Within r2SCAN, Ba3Pd7Ga2 (R-3m) is found to have a formation enthalpy of -0.70 eV/atom.
Within r2SCAN+U, MnTaVO6 (P-31c) is found to have a Ta quadrupolar coupling constant CQ (absolute value) of 1049 MHz, a highest-frequency Ta NQR line of 225 MHz, a zz component of the V electric-field-gradient tensor in its principal axis system of 0.64 ×10²¹ V/m², a V quadrupolar asymmetry parameter ηQ of 0.00, a V quadrupolar coupling constant CQ (absolute value) of 0.805 MHz and a highest-frequency V NQR line of 0.172 MHz.
La2Pd3Sn4Ge (P-4m2) was studied in r2SCAN, where its La 5d electron count per atom (filled states) equals 2.1, its EF-referenced center of mass of the occupied La 5d partial DOS equals -2.27 eV, its La 4f electron count per atom (filled states) equals 0.2, its EF-referenced center of mass of the occupied La 4f partial DOS equals -1.58 eV, its Pd 4d electron count per atom (filled states) equals 9.3 and its EF-referenced center of mass of the occupied Pd 4d partial DOS equals -3.46 eV.
CuPtO2 (Pmmm) was studied in r2SCAN+U, where its nearest-neighbour Cu–O distance equals 1.97 Å and its nearest-neighbour Pt–O distance equals 2.03 Å.